When FeTeSe in Pmn21 is calculated with PET-OMat-S (machine-learned potential), the V/N is 18.9 Å3/atom.

When ordered Na0.5Li0.5I3O8 in P-4 is calculated with vdW-DF, the V/N is 16.5 Å3/atom.

When ordered Ge1.5Sn1.5N4 in P-6 is calculated with rev-vdW-DF2, the V/N is 14.7 Å3/atom.

When NiPtGeSi in Pmn21 is calculated with DFT (PBE), the V/N is 14.6 Å3/atom.